First-principles data

L10 AuCu (P4/mmm)
functional: HSE06
remark: doubtful
mean Fermi velocity: 13.34 10⁵ m/s

ScZrRhCu (No. 216), external pressure of 12 GPa
functional: r²SCAN+D3(BJ)-ATM
volume: 15.8 Å³/atom

GaAlBP3 (P3m1), at 4 GPa
functional: PBEsol
lowest optical phonon at the zone centre (negative if imaginary): 75.20 cm⁻¹
mean lattice thermal conductivity at 300 K: 33.38 W/(m K)
lattice thermal conductivity across the c axis at 300 K: 38.16 W/(m K)
lattice thermal conductivity along the c axis at 300 K: 23.80 W/(m K)
mean lattice thermal conductivity at 300 K with a single isotope of each element: 34.51 W/(m K)

YAgSeS (No. 156), +0.5% equibiaxial strain in (0001)
functional: HSE06
theoretical band gap: 2.66 eV